Calculated properties

RPBE on r²SCAN geometries predicts that Bi diffusing by the vacancy mechanism in orthorhombic TiSi₂ (titanium disilicide) [Fddd, no. 70] (on Si's site, paired with a vacancy of Si, axes a < b < c) (remark: not checked against measurements; activation energies built on it missed their lab check) has a migration barrier within the (001) plane of 1.17 eV, an E_m (3D), upper bound of 1.22 eV and a maximum saddle-point energy of the dopant-moving jumps, with the lowest dopant–vacancy pair as zero of 0.81 eV.
r2SCAN predicts that diffusion of the interstitial O along the coincidence interface of tetragonal MoSi2(110) with β-Si3N4(0001) (matched at 3:1 surface cells, rotated by 29.9°, Si3N4 strained by 3.1% and 2.8%) (remark: this method missed its lab check; an idealized interface; some host atoms leave their sites in the lowest form) has a barrier height for diffusive migration along [1̄11] of 1.45 eV, an in-plane hopping barrier perpendicular to [1̄11] of 1.45 eV, a lowest-direction migration energy relative to bulk of 0.59 eV and a migration barrier in the easiest direction minus the bulk's, plus the segregation energy of -3.46 eV.
r2SCAN gives Bi migration by the vacancy mechanism in Re [P63/mmc] (on Re's site, paired with a vacancy of Re) (remark: not checked against measurements) a barrier to long-range 3D migration of 2.07 eV, a maximum saddle-point energy of the dopant-moving jumps, with the lowest dopant–vacancy pair as zero of 0.78 eV and a binding energy of the solute–vacancy pair (positive values mean binding) of 0.84 eV.
RPBE on r²SCAN geometries gives Sb diffusing by the vacancy mechanism in cubic HfC (hafnium carbide) [Fm3̄m, no. 225] (on C's site, paired with a vacancy of C) (remark: not checked against measurements; activation energies built on it missed their lab check) a barrier to long-range 3D migration of 3.61 eV and a maximum saddle-point energy of the dopant-moving jumps, with the lowest dopant–vacancy pair as zero of 3.19 eV.
r2SCAN predicts that diffusion of the pair of substitutional Cl and a vacancy on Cu sites in bulk θ-CuAl2 (remark: not checked against measurements; the defect's lowest form includes an antisite, and might come apart; a path might leave an antisite behind) has a migration barrier E_m of 1.37 eV.
PBEsol on r²SCAN geometries gives interstitial Fe (Feᵢ) diffusion in tetragonal WSi₂ (tungsten disilicide) [I4/mmm, no. 139] (remark: not checked against measurements; a lower path may be missing) an energy barrier for migration parallel to [001] of 3.05 eV and a barrier to long-range 3D migration of 3.30 eV.
PBEsol on r²SCAN geometries gives Pt diffusing by the vacancy mechanism in cubic RhAl (rhodium aluminide) [Pm3̄m, no. 221] (on Al's site, paired with a vacancy of Al) (remark: not checked against measurements; an upper bound; activation energies built on it missed their lab check) a barrier to long-range 3D migration of 2.52 eV and a maximum saddle-point energy of the dopant-moving jumps, with the lowest dopant–vacancy pair as zero of 1.47 eV.
RPBE on r²SCAN geometries gives In diffusing by the vacancy mechanism in tetragonal NbAl₃ (niobium trialuminide) [I4/mmm, no. 139] (on Al's site, paired with a vacancy of Al) (remark: not checked against measurements; activation energies built on it missed their lab check) a migration barrier within the (001) plane of 0.88 eV, an E_m (3D), upper bound of 1.37 eV and a maximum saddle-point energy of the dopant-moving jumps, with the lowest dopant–vacancy pair as zero of 0.74 eV.